Simulation summary

Task: estimate the a search for surface states (r²SCAN) result for pyrite-type PtP2 (Pa-3).
Answer: calculated extent of unoccupied surface states into the band gap 0.77 eV, calculated extent of occupied surface states into the band gap 0.36 eV and calculated part of the energy gap Eg taken up by surface states 1.14 eV

Q: What does a search for surface states (r²SCAN) give for BaSn2O5 (Cmce) (remark: the crystal distorts in a learned potential)?
A: The calculated extent of unoccupied surface states into the band gap is 0.00 eV, the calculated extent of occupied surface states into the band gap is 0.03 eV and the calculated part of the energy gap Eg taken up by surface states is 0.03 eV.

Q: What does a search for surface states (r²SCAN+rVV10) give for AgCu3Al4Te8 (P1) (remark: may differ on a face or cut of like energy)?
A: The calculated extent of unoccupied surface states into the band gap is 0.14 eV, the calculated extent of occupied surface states into the band gap is 0.00 eV and the calculated part of the energy gap Eg taken up by surface states is 0.14 eV.

Task: estimate the a search for surface states (r²SCAN) result for Ti4Sb2O11 (C2/c, No. 15) (remark: may differ on a face or cut of like energy).
Answer: calculated extent of unoccupied surface states into the band gap 0.00 eV, calculated extent of occupied surface states into the band gap 0.19 eV and calculated part of the energy gap Eg taken up by surface states 0.19 eV